Computed values

With r2SCAN+U, we obtain for RbVF3 [Fd-3m] a formation energy of -2.95 eV per atom. With HSE, we obtain for BeWO4 [P-1] a formation energy of -2.30 eV per atom. Calculations on CeCo2Be2 [I4/mmm] with GGA-PBE yield a formation energy of -0.19 eV per atom. With r²SCAN, we obtain for NiVO3 [C2/m] a formation energy of -1.98 eV per atom. Calculations on Ag5Hg2O6 [C2/m] with r²SCAN yield a formation energy of -0.12 eV per atom. Calculations on La2HfN2S2 [I4/mmm] with GGA-PBE yield a formation energy of -1.88 eV per atom. Calculations on In2TiCl6 [Fm-3m] with r2SCAN+rVV10 yield a formation energy of -1.55 eV per atom. With r²SCAN, we obtain for Gd3Rh2In4 [P-62m] a formation energy of -0.66 eV per atom. Calculations on RhIn2 [P4/mmm] with r²SCAN yield a formation energy of -0.42 eV per atom. Calculations on P4S3I2 [P21/m] with r2SCAN+D4 yield a formation energy of -0.12 eV per atom. Calculations on ScNbS2Br5 [C2/m] with r2SCAN+D4 yield a formation energy of -1.44 eV per atom. With r²SCAN, we obtain for FeBe [P4/mmm] a formation energy of -0.10 eV per atom. With r²SCAN, we obtain for Y2PtAuBi2 [P-4m2] (spin polarisation off) a formation energy of -0.92 eV per atom. Calculations on Mn2Ir [P4/mmm] with r²SCAN yield a formation energy of -0.41 eV per atom. With r²SCAN, we obtain for Ni4AlSi [P2_1/m] a formation energy of -0.53 eV per atom. With r2SCAN+U, we obtain for K2CuMoF6 [P2_1/c] a formation energy of -2.58 eV per atom.